cubic NiP2 (space group Pa-3)
functional: DFT-r2SCAN
unit cell dimension a: 5.435 Å
density: 4.991 g/cm³
mean nearest-neighbour distance: 2.206 Å
minimum Ni–neighbor distance d_min: 2.271 Å
measured: a = 5.483 Å (pyrite, 298 K), density 4.7 g/cm³ (pyrite)

MgCd3SeTe3 (space group Pmm2), [010] axis strained uniaxially by -1%
functional: PBE0-1/3
calculated direct gap Eg,dir: 2.886 eV

Cu2GeS2Se (space group Imm2), -0.5% biaxial strain in the (001) plane
functional: DFT-HSE06
average volume per atom: 19.6 Å^3/atom

Ag2InGaSe2Te2 (space group C2)
functional: DFT (LDA)
remark: doubtful: the gap is so narrow that the bands may be crossed or inverted
calculated direct gap Eg,dir: 0.087 eV